DFT results

Within PBEsol, Cu incorporated on the Fe sublattice (Cu_{Fe}) (site 1 of 2) in ferroferric oxide [Amm2, orthorhombic] (1 out of 18) (remark: doubtful: the cell isn't fully relaxed) is found to have a substitution energy of 1.17 eV.

Pb substituting for Zr (next to 6 C) in Zr8In2C3N3 [P-3m1] (1 in 24) was studied in HSE06, where its substitution energy equals 8.24 eV.